Computed values

formula, system, theory, remark, parent bulk phase energy with the monoclinic (P21/c) bulk set to zero [meV per cation]
a free-standing (001) film of 6 cation layers cut from polar orthorhombic (Pca21) HfO2, "polar axis c, with 1 × (O²⁻ added on the positive face and O²⁻ taken off on the negative face) per 26 Å² cell, faces named by its polarization as cut", LDA on r2SCAN+rVV10 geometries, not checked against measurements, 48.6
Pca2_1 Hf₀.₅Zr₀.₅O₂ (010) slab in vacuum (2 cation layers), "polar axis along c, alternating Hf and Zr planes, clean surfaces", PBEsol on r2SCAN+rVV10 geometries, not checked against measurements, 55.2
Pca2_1 ZrO₂ (001) slab in vacuum (2 cation layers), "polar along c, unpassivated, lateral cell optimized, areas and face polarities as cut", HSE06 on r2SCAN+rVV10 geometries, not checked against measurements, 62.7